crystal; symmetry; method; computed band-gap energy [eV]
Sc2InN3; I4/mmm; B3LYP; 2.1